DFT results

Q: What does r²SCAN+rVV10 give for C7H13NO2 [P-1]?
A: The electron effective mass is 3.10 m_e.

Task: estimate the r²SCAN result for layered LiRhO2.
Answer: electron effective mass 1.20 m_e

Task: estimate the r²SCAN+U result for Tb3Fe5O12 garnet.
Answer: electron effective mass 1.10 m_e

Q: What does r²SCAN give for K2RuBr2F4 [No. 12]?
A: The electron effective mass is 14.00 m_e.

Task: estimate the r²SCAN+rVV10 result for AsSeS [No. 12].
Answer: electron effective mass 0.38 m_e

Q: What does r²SCAN give for MgNH [P6/m]?
A: The electron effective mass is 0.40 m_e.

Q: What does r²SCAN+U+rVV10 give for KAgVBr6 [No. 5]?
A: The electron effective mass is 11.00 m_e.

Q: What does r²SCAN give for RbAcTa2O7 [No. 123]?
A: The electron effective mass is 0.57 m_e.

Task: estimate the r²SCAN result for K3Tl2InO6 [No. 12].
Answer: electron effective mass 0.34 m_e

Q: What does r²SCAN give for Sn3(PO4)2 [C2/c]?
A: The electron effective mass is 0.76 m_e.

Q: What does r²SCAN+U give for trigonal Fe3B7O13I boracite?
A: The electron effective mass is 32.00 m_e.

Q: What does r²SCAN+U+rVV10 give for FeH10C8O12 [No. 2]?
A: The electron effective mass is 3.30 m_e.

Task: estimate the r²SCAN+rVV10 result for SnSbS2Cl [No. 11].
Answer: electron effective mass 0.31 m_e

Task: estimate the r²SCAN result for Rb2KSnF8 [No. 10].
Answer: electron effective mass 11.00 m_e

Task: estimate the r²SCAN+rVV10 result for chalcopyrite copper gallium telluride.
Answer: electron effective mass 0.10 m_e

Task: estimate the r²SCAN result for Sr3EuZr4O12 [No. 6].
Answer: electron effective mass 0.83 m_e

Task: estimate the r²SCAN result for FeSi4As4 [No. 1].
Answer: electron effective mass 0.61 m_e

Q: What does r²SCAN+rVV10 give for FrCu3SeS [No. 156]?
A: The electron effective mass is 0.55 m_e.

Q: What does r²SCAN give for α-BP3N6?
A: The electron effective mass is 2.90 m_e.

Q: What does r²SCAN give for CaHfO3 [I4/mcm]?
A: The electron effective mass is 0.84 m_e.

Q: What does r²SCAN give for Ba3Sc2H2O5 [I4/mmm]?
A: The electron effective mass is 3.00 m_e.

Task: estimate the r²SCAN+rVV10 result for Fr2NaScBr6 [No. 225].
Answer: electron effective mass 3.60 m_e

Task: estimate the r²SCAN result for Rb3Ca2CdF9 [No. 164].
Answer: electron effective mass 0.61 m_e

Q: What does r²SCAN give for double perovskite Ca2InNbO6?
A: The electron effective mass is 1.00 m_e.